Calculated properties

With ωB97M-V/SMD//B3LYP-D4, we obtain for the second transition state in the aqueous cleavage of the Si-Si bond of Si(SiH3)2F-SiH3 (a cluster model of silicon) by OH⁻ with N(CH3)4⁺ (3 further explicit waters, etchant at 1 mol/L, its parts already together, associative path; at this point: Si-Si breaks and H transfer) a Wiberg bond index (WBI) for the Si-Si bond to the departing group of 0.07, an intrinsic atomic orbital partial charge on the central silicon atom of 1.10 e and an IAO charge q(Si) of the leaving atom of -0.28 e.